Simulation summary

Compound	Space group	System	Functional	Remark	Result
AlSb	F-43m	interstitial Fe, neutral, 2 unpaired electrons	r2SCAN + T-matrix and Boltzmann transport	this method missed its lab check; leaves out scattering by the defect's spin or reorientation	lattice thermal conductivity at 300 K (1e17 defects/cm³) 62.7 W/(m K); lattice thermal conductivity at 300 K (1e18 defects/cm³) 61.7 W/(m K); lattice thermal conductivity at 300 K (1e19 defects/cm³) 55.0 W/(m K); lattice thermal conductivity at 300 K (1e20 defects/cm³) 34.0 W/(m K); lattice thermal conductivity at 300 K (1e21 defects/cm³) 13.4 W/(m K)
corundum-type Ga₂O₃	-	P incorporated on the O sublattice (P_O), charge +5, P relaxed off the site, like an interstitial beside a vacancy, no free-carrier scattering, 1e20 defects/cm³	HSE06 (partly with r2SCAN force constants) + T-matrix and Boltzmann transport	the same calculation in r2SCAN missed its lab check on dopants that give free carriers; the defect's scattering is probably a little low	lattice thermal conductivity at 300 K (perpendicular to c) 8.75 W/(m K); lattice thermal conductivity at 300 K (along c) 10.1 W/(m K)
zinc-blende SiC	-	Mn incorporated on the Si sublattice (Mn_Si), neutral, 3 unpaired electrons, 1e20 defects/cm³	r2SCAN + T-matrix and Boltzmann transport	this method missed its lab check; leaves out scattering by the defect's spin or reorientation; rough, as its electronic state depends on the k-points; rough, as an atom is too loosely held to be harmonic; sensitive to a small gap between the defect's levels	lattice thermal conductivity at 300 K (free paths limited by boundaries to 20 nm) 27.4 W/(m K); lattice thermal conductivity at 300 K (free paths limited by boundaries to 100 nm) 53.0 W/(m K); lattice thermal conductivity at 300 K (free paths limited by boundaries to 1000 nm) 70.4 W/(m K)
ZnInGaO4	R3m	K on In's site, ordered model, charge -2, no free-carrier scattering, averaged over directions	PBEsol (partly with r2SCAN force constants) + T-matrix and Boltzmann transport	the same calculation in r2SCAN missed its lab check on dopants that give free carriers; the defect's scattering is probably a little low; the real, disordered material conducts heat much less well	lattice thermal conductivity at 300 K (1e17 defects/cm³) 22.7 W/(m K); lattice thermal conductivity at 300 K (1e18 defects/cm³) 22.7 W/(m K); lattice thermal conductivity at 300 K (1e19 defects/cm³) 22.3 W/(m K); lattice thermal conductivity at 300 K (1e20 defects/cm³) 19.7 W/(m K); lattice thermal conductivity at 300 K (1e21 defects/cm³) 11.6 W/(m K)
wurtzite ZnO	#186	Rh incorporated on the Zn sublattice (Rh_Zn), neutral, 3 unpaired electrons, 1e20 defects/cm³, averaged over directions	HSE06 (partly with r2SCAN force constants) + T-matrix and Boltzmann transport	the same calculation in r2SCAN missed its lab check; leaves out scattering by the defect's spin or reorientation	lattice thermal conductivity at 300 K (with only the defect's mass change) 48.9 W/(m K); lattice thermal conductivity at 300 K (with only the defect's force-constant change) 42.4 W/(m K)
w-AlN	-	As at an interstitial site (Asᵢ), neutral, 1 unpaired electron, 1e20 defects/cm³, averaged over directions	HSE06 (partly with r2SCAN force constants) + T-matrix and Boltzmann transport	the same calculation in r2SCAN missed its lab check; leaves out scattering by the defect's spin or reorientation	lattice thermal conductivity at 300 K (with only the defect's force-constant change, as if it had no mass) 134 W/(m K)
C	Fd-3m	interstitial Li, neutral, 1 unpaired electron	PBEsol (partly with r2SCAN force constants) + T-matrix and Boltzmann transport	the same calculation in r2SCAN missed its lab check; leaves out scattering by the defect's spin or reorientation; from a small supercell, whose images affect the defect strongly	lattice thermal conductivity at 300 K (1e17 defects/cm³) 2310 W/(m K); lattice thermal conductivity at 300 K (1e18 defects/cm³) 2250 W/(m K); lattice thermal conductivity at 300 K (1e19 defects/cm³) 1840 W/(m K); lattice thermal conductivity at 300 K (1e20 defects/cm³) 963 W/(m K); lattice thermal conductivity at 300 K (1e21 defects/cm³) 426 W/(m K)